First-principles data

Formula	Symmetry	System	Method	Remark	Substitution energy [eV]
rhombohedral Sc4C2Bi	No. 166	Pb-for-Bi substitution, 1/4 substitution	PBEsol	-	0.14
orthorhombic CaMg4Rh	No. 51	Cd-for-Mg substitution (6-fold site), 1/16 substitution	rVV10	doubtful: it includes the strain energy of another functional's geometry	-0.01